Calculations on the (101) surface of TiCoSi (Pnma) with r2SCAN (remark: on (101), with the saddle 0.69 eV below the gas) yield a DFT-r2SCAN reaction barrier for NH3 dissociation starting from the free molecule and clean surface of 0.00 eV. Calculations on a Mn7InN2(001) slab (P4/mmm) with r2SCAN (remark: on the Mn2N side of (001), next to Mn) yield a DFT-r2SCAN reaction barrier for H2 dissociation starting from the free molecule and clean surface of 0.61 eV, an E_FS(H2 dissociation, adjacent fragments, r²SCAN) of 0.13 eV and a H2 dissociation TS energy (r2SCAN) of 0.61 eV. With HSE06, we obtain for NaBi3O4I2 (Amm2) a calculated minimum direct band gap of 3.10 eV, a calculated E_g (with SOC) of 2.02 eV, a density ρ of 7.46 g/cm^3 and an energy relative to competing phases of -10 meV atom⁻¹. Calculations on K2SrAu4 (R-3m) with r2SCAN+rVV10 yield a Wulff shape elongation of 1, a degree of flatness of the equilibrium particle shape of 4.59, a fraction of the Wulff shape covered by the predominant {hkl} family of 68 %, an average surface energy of the equilibrium crystal shape of 0.25 J m-2, an energy of formation for a particle 5 nanometres in size of -0.346 eV/atom and a particle sphericity from the Wulff construction of 0.66. With r2SCAN, we obtain for B2 ScMg a ΔE_f of -0.04 eV/atom. Calculations on an Y5Pb3(10-10) slab (P63/mcm) with r2SCAN yield an E_surf of 1.07 J m-2. With r2SCAN+U, we obtain for MnPd3O6 (Cmmm) a maximum local moment m_max of 4.20 Bohr magnetons, a J_s of 0.00 T and an E(lowest non-FM order) − E(FM) of -30 meV per magnetic atom. Calculations on KGeIO6 (P312) with an optimally tuned hybrid with spin-orbit coupling yield a calculated band gap of 6.20 eV. Calculations on La6In2O (Fm-3m) with r2SCAN yield a surface energy for the energetically favored orientation and termination of 0.75 J m-2 and a Φ (lowest-energy face, lowest-energy termination) of 3.11 eV. With r2SCAN, we obtain for CuMg2Nb2O8 (C2/c) a bulk modulus of 141 GPa. Calculations on the (0001) surface of rhombohedral Al4C3 (R-3m) with band alignment in G0W0 (on r2SCAN's bands) yield a G₀W₀ ionisation potential (IP) of 5.00 eV and a one-shot GW electron affinity at the most stable facet of 2.60 eV. With r2SCAN+rVV10, we obtain for BaMn2O4 (P21/m) a cell volume per atom of 13.6 Å³ per atom. Calculations on CeAsS (Pnma) with r2SCAN+rVV10 (remark: the magnetic order is undecided) yield a maximum local moment m_max of 0.91 Bohr magnetons, a J_s of 0.16 T and an unsigned degree of spin polarisation at E_F of 81 %. Calculations on Cu2BeGeS4 (I-4) with HSE06 yield a cell volume per atom of 17.3 Å³ per atom. With r2SCAN+U ΔSCF, scaled to measurement, we obtain for Ba3Ga4O9 (P-1) an est. first 4f-to-5d transition energy of Ce(III) in absorption of 3.43 eV. With HSE06, we obtain for ZnRu15C64O64 (C2/m) a calculated E_g (with SOC) of 2.80 eV.